Computed values

compound & symmetry & theory & remark & volume [Å³ per atom] \\
\hline
LaSeS & Cm, #8 & HSE & - & 28 \\
LiZrRhSn & F-43m & r²SCAN & - & 17 \\
RuCu5 & C2/m, #12 & r²SCAN & - & 12 \\
Ta5W3 & P4/mmm, #123 & SevenNet-l3i5 (machine-learned potential) & - & 17 \\
Mg2NdSi2 & P4/mmm, #123 & r²SCAN & - & 21 \\
lithium hexafluorostannate & P4_2/mnm, #136 & r²SCAN & - & 11 \\
ZrSn3Se8 & P2/m, #10 & r²SCAN+D3(BJ) & - & 26 \\
Hf2ZrC3 & I4/mmm, #139 & GGA-PBEsol & - & 12 \\
WInO4 & Cmmm, #65 & SevenNet-0 (machine-learned potential) & doubtful: it relaxed to a cell whose proportions differ from the given one's by over 8% & 13 \\
Au6Cu3Ga2 & P-1, #2 & r²SCAN & - & 16 \\
Zn6S5Se & R3, #146 & r²SCAN & - & 20 \\
RbSr2BiO5 & Immm, #71 & GGA-PBEsol & - & 17 \\
Nb4V2C3 & P31m, #157 & MACE-MPA-0 (machine-learned potential) & - & 13 \\
MnPt2O6 & P-31m, #162 & rev-vdW-DF2 & - & 11 \\
SrP3 & C2/m, #12 & MACE-MPA-0 (machine-learned potential) & - & 22 \\
CdZn2Se2Te & P3m1, #156 & r²SCAN & - & 27 \\
ZnPb4Se4Te & I4mm, #107 & PET-OMAD-S (machine-learned potential) & - & 28 \\
η-Ta2N3 & - & PET-OMAD-S (machine-learned potential) & - & 10 \\
YbMgSn & P-62m, #189 & GGA-PBEsol & - & 25 \\
Pd2Ni & C2/m & MEAM (force field) & - & 14 \\
BaPdZnAl & R3m, #160 & GGA-PBEsol & - & 24 \\
yttrium diselenide & P-1, #2 & GGA-PBEsol & - & 26 \\
RhCo4 & I4/mmm, #139 & r²SCAN & - & 12 \\
Sc2TaCo3 & P4/mmm, #123 & r²SCAN & - & 15 \\